compound	space group	system	method	result	experiment
EuZn₂As₂	P3̄m1	-	MACE-MPA-0 (machine-learned potential)	formation energy -0.7 eV/atom	-
orthorhombic perovskite BaTiO₃	-	ε = +4.5% along [100], all other strain components zero	LDA	electron effective mass 1.00 m_e	BaTiO3 (P4mm): electron mass = 6.5 m_e (n-type)